First-principles data

1. Zr(NH2)3Cl + NH3 → Zr(NH2)4 + HCl (gas-phase protonolysis): ωB97X-D3(BJ) length of the first reactant's zirconium–chlorine bond undergoing reaction 2.39 angstrom, Mayer bond order (MBO) of the reactive Zr–Cl bond in the first reactant 0.95, Zr partial charge in the first reactant (Hirshfeld scheme) 0.74 e, R_H–N (reacting bond in reactant 2) 1.01 angstrom, Mayer bond order of the reacting H-N bond in the second reactant 1.00
2. gaseous ZrCl3(NiPr2)⁺, doublet, cation of: trichloro(diisopropylamido)zirconium: ωB97X-D3(BJ) distance between the central Zr atom and a coordinating Cl atom 2.286 angstrom, Zr–N interatomic distance 2.219 angstrom, smallest angle between two Zr–Cl bonds at the same Zr atom 107 °, largest chlorine–zirconium–chlorine bond angle 114 °, smallest Cl–Zr–N bond angle 106 °, largest chlorine–zirconium–nitrogen bond angle 111 °